* caesium tantalate (CsTaO3) (R-3): hybrid DFT (HSE06) formation enthalpy -2.66 eV/atom
* Al2Ba2GeSiZn4 (Amm2), -1.5% uniaxial strain along [001]: hybrid DFT (HSE06) cell volume per atom 21.9 Å³/atom